{"formula": "reduced-density amorphous InGaZnO4 (ρ = 5.53 g cm⁻³)", "case": "In atom (bonded to 5 O; 3.76 Å from the defect) at an O vacancy holding one H (charge -1; as H on metal; the missing O was bonded to 2 In and 1 Ga; nearest metals In at 1.4 Å, In at 2.1 Å, Ga at 2.7 Å, Ga at 3.2 Å and Zn at 3.2 Å)", "xc": "HSE06 on r2SCAN geometries", "remark": "such values missed their lab check, which had only other elements; a learned potential made the glass; it may ionize in a larger cell; metals trap two of the electrons, and in HSE06 such forms are almost never as stable as charge +1", "¹¹⁵In nuclear quadrupole coupling constant (C_Q) [MHz]": -246}